Calculated properties

AlN(0001), with three F for every four top Al atoms, surface Al atom (bonded to 3 N, and to C of the adsorbate; 1.8 Å below the adsorbate-free surface's top heavy atom; one of 2 alike) beside intact adsorbed SiMe3Cl, coverage 1.00 per nm² by r²SCAN on r²SCAN+rVV10 geometries (remark: the slab has an unscreened polarization field; at best metastable, as a reacted form is lower; a bond of the surface opens) -> Bader effective charge of aluminum in the ground state 2.40 e, Al Bader charge (core-hole state, incl. hole charge) 2.60 e
zinc-blende aluminum arsenide (space group F-43m, No. 216), v_As–H_i complex, in the q = -2 charge state by DFT-r2SCAN -> mean QTAIM charge q(Al) of 2 atoms 4.1 Å from the centre of the defect 1.97 e, mean QTAIM charge q(As) of 2 atoms 4.4 Å from the centre of the defect -2.01 e, mean QTAIM charge q(As) of 3 atoms 4.7 Å from the centre of the defect -1.96 e, Bader atomic charge at a single Al site (distance to defect centre: 5.1 Å) 1.95 e